Computed values

| compound | space group | functional | result |
|---|---|---|---|
| MgSn₂Sb₂ | Cmc2₁ | r2SCAN+rVV10 | mean Bader basin volume V_Bader of Mg 7.9 Å3; mean Bader basin volume V_Bader of Sn 28.3 Å3; mean Bader basin volume V_Bader of Sb 38.9 Å3 |
| SrCaCu10 | Pmmm | r2SCAN | mean Bader basin volume V_Bader of Sr 17.4 Å3; mean Bader basin volume V_Bader of Ca 13.2 Å3; mean Bader basin volume V_Bader of Cu 15.2 Å3 |
| Sc₂ZrZn | Imm2 | r2SCAN | mean Bader basin volume V_Bader of Sc 14.3 Å3; mean Bader basin volume V_Bader of Zr 29.4 Å3; mean Bader basin volume V_Bader of Zn 27.1 Å3 |
| MoPt₂Zn | P4/mmm | r2SCAN | mean Bader basin volume V_Bader of Mo 12.9 Å3; mean Bader basin volume V_Bader of Pt 17.6 Å3; mean Bader basin volume V_Bader of Zn 10.6 Å3 |
| Y₄Nb₂In₃C₃ | C2/c | r2SCAN | mean Bader basin volume V_Bader of Y 15.6 Å3; mean Bader basin volume V_Bader of Nb 16.4 Å3; mean Bader basin volume V_Bader of In 31.3 Å3; mean Bader basin volume V_Bader of C 16.3 Å3 |
| Gd₃GaO₆ | Cmc2₁ | r2SCAN | mean Bader basin volume V_Bader of Gd 14.5 Å3; mean Bader basin volume V_Bader of Ga 9.4 Å3; mean Bader basin volume V_Bader of O 14.3 Å3 |
| CsBaFe₃F₁₂ | C2/c | r2SCAN+U | mean Bader basin volume V_Bader of Cs 39.3 Å3; mean Bader basin volume V_Bader of Ba 24.4 Å3; mean Bader basin volume V_Bader of Fe 7.2 Å3; mean Bader basin volume V_Bader of F 15.2 Å3 |
| Cs₂RbCoCl₆ | Fm-3m | r2SCAN+U+rVV10 | mean Bader basin volume V_Bader of Cs 39.2 Å3; mean Bader basin volume V_Bader of Rb 24.7 Å3; mean Bader basin volume V_Bader of Co 8.6 Å3; mean Bader basin volume V_Bader of Cl 30.8 Å3 |
| Cs₂Ru₂OF₁₀ | P2/c | r2SCAN | mean Bader basin volume V_Bader of Cs 35.4 Å3; mean Bader basin volume V_Bader of Ru 9.4 Å3; mean Bader basin volume V_Bader of O 13.5 Å3; mean Bader basin volume V_Bader of F 15.6 Å3 |
| Sr₂YAlCr₂O₇ | Ima2 | r2SCAN+U | mean Bader basin volume V_Bader of Sr 16.6 Å3; mean Bader basin volume V_Bader of Y 12.2 Å3; mean Bader basin volume V_Bader of Al 3.6 Å3; mean Bader basin volume V_Bader of Cr 10.5 Å3; mean Bader basin volume V_Bader of O 14.3 Å3 |
| RbNaVI₆ | P312 | r2SCAN+U+rVV10 | mean Bader basin volume V_Bader of Rb 30.3 Å3; mean Bader basin volume V_Bader of Na 9.8 Å3; mean Bader basin volume V_Bader of V 11.1 Å3; mean Bader basin volume V_Bader of I 52.7 Å3 |
| Rb₃ScU₂S₆ | C2/m | r2SCAN+rVV10 | mean Bader basin volume V_Bader of Rb 27.2 Å3; mean Bader basin volume V_Bader of Sc 10.9 Å3; mean Bader basin volume V_Bader of U 21.5 Å3; mean Bader basin volume V_Bader of S 31.5 Å3 |
| Ca₃Ni₄Ga₄ | I-43m | r2SCAN | mean Bader basin volume V_Bader of Ca 14.3 Å3; mean Bader basin volume V_Bader of Ni 16.4 Å3; mean Bader basin volume V_Bader of Ga 22.0 Å3 |
| CsAg₂P₂Se₆ | P-1 | r2SCAN+rVV10 | mean Bader basin volume V_Bader of Cs 38.1 Å3; mean Bader basin volume V_Bader of Ag 20.0 Å3; mean Bader basin volume V_Bader of P 14.8 Å3; mean Bader basin volume V_Bader of Se 33.2 Å3 |
| HfZrSb | I4/mmm | r2SCAN | mean Bader basin volume V_Bader of Hf 18.4 Å3; mean Bader basin volume V_Bader of Zr 17.4 Å3; mean Bader basin volume V_Bader of Sb 31.0 Å3 |
| CdSn5Br12 | C2/m | r2SCAN+rVV10 | mean Bader basin volume V_Bader of Cd 17.2 Å3; mean Bader basin volume V_Bader of Sn 23.6 Å3; mean Bader basin volume V_Bader of Br 37.8 Å3 |
| In₂UBr₆ | P2₁/c | r2SCAN+U | mean Bader basin volume V_Bader of In 32.3 Å3; mean Bader basin volume V_Bader of U 20.1 Å3; mean Bader basin volume V_Bader of Br 40.6 Å3 |
| Bi₇Ta₃O₁₈ | P1 | r2SCAN | mean Bader basin volume V_Bader of Bi 18.8 Å3; mean Bader basin volume V_Bader of Ta 9.1 Å3; mean Bader basin volume V_Bader of O 14.0 Å3 |
| C-type Yb₂Si₂O₇ | - | r2SCAN | mean Bader basin volume V_Bader of Yb 12.8 Å3; mean Bader basin volume V_Bader of Si 2.7 Å3; mean Bader basin volume V_Bader of O 15.4 Å3 |
| Ba₅Cr₅O₁₄ | C2/m | r2SCAN+U | mean Bader basin volume V_Bader of Ba 22.4 Å3; mean Bader basin volume V_Bader of Cr 7.7 Å3; mean Bader basin volume V_Bader of O 13.6 Å3 |
| IrPS | Pca2₁ | r2SCAN | mean Bader basin volume V_Bader of Ir 16.2 Å3; mean Bader basin volume V_Bader of P 13.2 Å3; mean Bader basin volume V_Bader of S 16.1 Å3 |
| La₃Mg₄Cu₄ | Immm | r2SCAN | mean Bader basin volume V_Bader of La 25.5 Å3; mean Bader basin volume V_Bader of Mg 9.2 Å3; mean Bader basin volume V_Bader of Cu 33.9 Å3 |
| NbCrAlC | P6₃mc | r2SCAN | mean Bader basin volume V_Bader of Nb 14.4 Å3; mean Bader basin volume V_Bader of Cr 11.1 Å3; mean Bader basin volume V_Bader of Al 17.1 Å3; mean Bader basin volume V_Bader of C 10.5 Å3 |
| Rb2LiTaSe4 | Fddd | r2SCAN+rVV10 | mean Bader basin volume V_Bader of Rb 29.9 Å3; mean Bader basin volume V_Bader of Li 3.7 Å3; mean Bader basin volume V_Bader of Ta 16.1 Å3; mean Bader basin volume V_Bader of Se 43.5 Å3 |
| Hf₃AsP₂ | P6₃/mmc | r2SCAN | mean Bader basin volume V_Bader of Hf 13.5 Å3; mean Bader basin volume V_Bader of As 25.1 Å3; mean Bader basin volume V_Bader of P 22.5 Å3 |
| Mg2Pt3Al9 | Cmcm | r2SCAN | mean Bader basin volume V_Bader of Mg 6.4 Å3; mean Bader basin volume V_Bader of Pt 39.7 Å3; mean Bader basin volume V_Bader of Al 10.6 Å3 |
| C₂₈H₁₈N₄O₈Zn₂ | P-1 | r2SCAN+rVV10 | mean Bader basin volume V_Bader of N 12.7 Å3; mean Bader basin volume V_Bader of H 6.2 Å3; mean Bader basin volume V_Bader of Zn 10.9 Å3; mean Bader basin volume V_Bader of C 9.7 Å3; mean Bader basin volume V_Bader of O 17.5 Å3 |
| Na3Sr2NbSe6 | C2/m | r2SCAN+rVV10 | mean Bader basin volume V_Bader of Na 9.8 Å3; mean Bader basin volume V_Bader of Sr 18.8 Å3; mean Bader basin volume V_Bader of Nb 13.7 Å3; mean Bader basin volume V_Bader of Se 38.4 Å3 |
| Hf₃RuN | Cmcm | r2SCAN | mean Bader basin volume V_Bader of Hf 14.4 Å3; mean Bader basin volume V_Bader of Ru 25.6 Å3; mean Bader basin volume V_Bader of N 12.1 Å3 |
| Pr₂Pd₃Ge₅ | Ibam | r2SCAN | mean Bader basin volume V_Bader of Pr 20.6 Å3; mean Bader basin volume V_Bader of Pd 19.7 Å3; mean Bader basin volume V_Bader of Ge 18.4 Å3 |
| TiRh4Al5 | P4/mmm | r2SCAN | mean Bader basin volume V_Bader of Ti 13.4 Å3; mean Bader basin volume V_Bader of Rh 21.9 Å3; mean Bader basin volume V_Bader of Al 7.4 Å3 |
| NaMnPaS₄ | Imma | r2SCAN | mean Bader basin volume V_Bader of Na 9.8 Å3; mean Bader basin volume V_Bader of Mn 11.8 Å3; mean Bader basin volume V_Bader of Pa 19.1 Å3; mean Bader basin volume V_Bader of S 31.8 Å3 |